- baddeleyite (O2Zr), Co dopant on a Zr site (Co_Zr), in its lowest form at each charge: r2SCAN (remark: not checked against measurements) relaxation volume at charge -2, Fermi level at the top of the valence band 2.3 Å^3, relaxation volume at charge -2, Fermi level at the bottom of the conduction band 2.0 Å^3
- an isolated pair of neutral Li and Al atoms, lowest electronic state found, relative to the separate atoms: scalar-relativistic LDA (remark: not checked against measurements) interaction energy ΔE_int at 0.6 Å 87.36 eV, interaction energy ΔE_int at 0.7 Å 52.99 eV, interaction energy ΔE_int at 0.8 Å 33.45 eV, interaction energy ΔE_int at 0.9 Å 22.08 eV, interaction energy ΔE_int at 1 Å 15.22 eV, interaction energy ΔE_int at 1.1 Å 10.85 eV
- reaction Rh(cyclo[CH2CHCHCHCHCH])(MeCp)* → Rh(MeCp)* + cyclo[CH2CHCHCHCHCH]* on Rh(111): optB88-vdW//rev-vdW-DF2 (remark: the same calculation in rev-vdW-DF2 missed its lab check; the barrier may be too low, as DFT didn't follow the whole path; the barrier may be far too high, as the path may not begin at the reactant's lowest pose) E_TS − E_IS, with the adsorbed reactant as initial state 0.69 eV
- amorphous 1:3:6 indium-gallium-zinc oxide, Zn atom (with a share of the trapped electrons; neighbours O at 2.03, 2.03 and 2.05 Å; nearest metal Zn at 2.49 Å; 2.82 Å from the defect) at an O vacancy holding one H (charge -1; as H on metal; the missing O was bonded to 1 In and 2 Zn; nearest metals Zn at 1.8 Å, In at 2.1 Å, Zn at 2.8 Å, Zn at 2.8 Å and Zn at 3.0 Å): r2SCAN ΔSCF (remark: not checked against measurements; a learned potential made the glass; it may ionize in a larger cell; metals trap two of the electrons, and in HSE06 such forms are almost never as stable as charge +1; without the cell's charged background, about 0.2 eV higher per unit of positive charge) Zn 2p core-level binding energy shift relative to the Zn average in the defect-free film -0.23 eV
- amorphous indium-gallium oxide (1:1 In:Ga), O atom (bonded to 1 In and 2 Ga; to 2 In and 2 Ga without the defect; 2.31 Å from the defect) at an O vacancy holding one H (charge +1; as H on metal; the missing O was bonded to 1 In and 2 Ga; nearest metals Ga at 1.8 Å, In at 2.0 Å, Ga at 2.7 Å, Ga at 3.0 Å and In at 3.2 Å): r2SCAN (remark: such values missed their lab check; a learned potential made the glass; the sign means little, as η is near 1) nuclear quadrupole coupling constant C_Q of ¹⁷O 3.80 MHz, asymmetry η_Q of the quadrupole coupling tensor 0.91
- gas-phase reaction ZrCl3(OtBu) → ZrCl2(OtBu) + Cl: ωB97M-V//PBE0-D3(BJ) (remark: not checked against measurements) bond dissociation energy at 298 K (as an enthalpy) 487.2 kJ/mol, reaction Gibbs energy, Δ_rG, at T = 298 K and p = 1 bar 445 kJ/mol, reaction Gibbs energy, Δ_rG, at T = 500 K and p = 1 bar 415 kJ/mol, reaction Gibbs energy, Δ_rG, at T = 700 K and p = 1 bar 386 kJ/mol
- Cl-terminated Ge(100)-(2×1), one Cl per dimer atom, etch step (*Ge)2GeCl2 → the surface without it + GeCl2(g) (GeCl2 leaving; once the site has reacted with 1 Cl2), 1.28 nm² cell: HSE06-D3(BJ)//r2SCAN+rVV10 (remark: r2SCAN+rVV10 missed its lab check on barriers; a lower path may exist; includes the strain of a crowded layer) E_act 0.88 eV, E_a,rev (from the adsorbed products) 0.16 eV, effective activation energy E_a,eff (largest uphill climb from any state to a later one, desorption included) 1.18 eV
- the gas-phase dissociation WCp(NO) → WCp + NO: ωB97M-V//ωB97X-D3(BJ) (remark: not checked against measurements; a ground state's spin is unsure; spin-contaminated; a structure keeps a stray imaginary mode) BDE(0 K) 3.64 eV